Simulation summary

Crystal & Symmetry & Case & Functional & Remark & Result \\
\hline
SnBiSbTe4 & R3m, rhombohedral & 2D form, 1-layer slab & LDA & doubtful & electron affinity (EA) 4.53 eV \\
PtPd2Ni3Si3 & Amm2, orthorhombic & v_Pd^{0}, 36-site supercell, all Δμ = 0 relative to the elemental phases & PBEsol & - & ΔE_f 1.81 eV \\
In2PAs & P3m1 & (11-20) surface, 8.4 Å film & r2SCAN+D3(BJ) & - & calculated E_g 1.66 eV \\
Hf2ZrS4Se2 & C2/m, monoclinic & 2D form, layer count 2 & HSE06@PBE & - & electron affinity (EA) 4.73 eV \\
SnHf3O8 & C2/m, monoclinic & - & RPBE & - & calculated E_g 2.76 eV \\
AuSbS2 & P4mm, tetragonal & 2D form, layer count 2 & LDA & doubtful & work function Φ 5.23 eV \\
FeIn2O4 & Fd-3m, cubic & - & LDA & - & largest atomic spin magnetic moment 3.300 μB \\
Mg3SSe2 (100) surface & I-4m2, tetragonal & 4.1-Å-thick slab & PBE+D3(BJ) & - & ionization energy 6.18 eV \\